[DFT-LDA] ordered Li3As0.5Sb0.5 (space group P-6m2): single-crystal elastic constant C13 = 2.34 GPa, single-crystal elastic constant C33 = 91.28 GPa, single-crystal elastic constant C44 = 19.72 GPa, VRH Poisson's ratio = 0.177, speed of sound (longitudinal, polycrystalline) = 5.020 km s⁻¹, transverse elastic wave velocity in the polycrystal = 3.144 km s⁻¹
[GGA-PBEsol] Fe3Ir4Si (space group I4/mmm) (remark: not the ground state): ΔE_f = -0.16 eV atom⁻¹
[WC] Ni5Co2Sn (space group I4/mmm) (remark: doubtful: it includes the strain energy of another functional's geometry): ΔE_f = -0.04 eV atom⁻¹
[HSE06 hybrid DFT] hafnium(IV) silicate (space group Cmmm), +2.4% biaxial strain in the (010) plane (remark: doubtful: two programs disagree under PBEsol): E(ε) − E(0) = 27.57 meV/atom